[DFT (r2SCAN)] O₈SrTeV₂ (C2/m): E_f = -2.33 eV atom⁻¹
[DFT (r2SCAN)] F₆LiNaPt (P3̄1c): spin-orbit-corrected cohesive energy E_coh = 3.75 eV atom⁻¹
[DFT (r2SCAN)] Ge₃Mo₁₂Si (Pmmm): E_f = -0.20 eV atom⁻¹
[r2SCAN+rVV10] ClSbSr₂ (I4₁/amd): average volume of strontium atoms by Bader partitioning = 21.4 Å³, average volume of antimony atoms by Bader partitioning = 56.6 Å³, average volume of chlorine atoms by Bader partitioning = 36.6 Å³
[DFT (r2SCAN)] Ba6Y2Ga4O15 (P2/c): electron effective mass mn* (density of states) = 0.49 m0, effective density of states in the conduction band at room temperature = 8.7e+18 cm^-3, ΔE to next CB = 0.16 eV, effective mass of a hole (m*h) = 13 m0, m*_DOS,h = 11 m0, VB effective density of states at room temperature = 9e+20 cm^-3
[DFT (r2SCAN)] SrZn₄Zr (P6/mmm): intensity reflection coefficient at 450 nm = 56 %, intensity reflection coefficient at 550 nm = 53 %, intensity reflection coefficient at 633 nm = 49 %, intensity reflection coefficient at 650 nm = 49 %
[DFT (r2SCAN)] AlNi₆Zn (P4/mmm): ħω_p (intraband, unscreened) = 4.93 eV, minimum Drude plasma frequency over polarization directions = 4.73 eV, lowest plasmon energy ħω_pl = 13.59 eV, plasmonic quality factor −ε1/ε2 at 633 nm = 0.53, percentage of solar radiation absorbed by an opaque slab = 32 %, light transmittance τv of a 10 nm layer = 21 %
[DFT (r2SCAN)] CaPtSi2 (Cmcm): D(EF) with spin-orbit interaction = 0.30 per eV per atom, spin-orbit-corrected cohesive energy E_coh = 4.97 eV atom⁻¹